DFT results

Compound; Space group; Case; Theory; Result
2H-AlN; -; B_Al–Sc_Al, q = +1, S = 1/2, approximate Cs symmetry; r²SCAN on HSE06 geometries; "total aluminum spin population 0.01 electrons; total boron spin population 0.00 electrons; total nitrogen spin population 1.00 electrons; total scandium spin population 0.00 electrons"
α-Al2O3; R-3c; Pd on Al's site, charge -1, spin 1, about C3 symmetry; HSE06; "total aluminum spin population 0.00 electrons; total oxygen spin population 0.61 electrons; total palladium spin population 1.39 electrons"
HfSiO4; No. 141; Al_Si–v_O, q = 0, S = 1/2, approximate Cs symmetry; r²SCAN on HSE06 geometries; "total aluminum spin population 0.41 electrons; total hafnium spin population 0.27 electrons; total oxygen spin population 0.32 electrons; total silicon spin population 0.01 electrons"